Calculated properties

monoclinic TiSe3 [No. 11] / r2SCAN+D3(BJ) (remark: without LO-TO splitting) / highest zone-center phonon: 339 cm-1
monoclinic InAlY2O6 [No. 14] / r²SCAN / density: 5.983 g/cm³ / mean distance to the nearest neighbour: 2.007 Å / lattice constant a: 5.322 Å / lattice constant b: 5.621 Å / lattice constant c: 9.358 Å / β of the conventional cell: 124.5 °